[LDA] Hg2TeS (No. 166) (remark: doubtful: it includes the strain energy of another functional's geometry): enthalpy of formation = -0.21 eV per atom
[PBE] Al5P3As2 (No. 160) (remark: doubtful: it includes the strain energy of another functional's geometry): enthalpy of formation = -0.56 eV per atom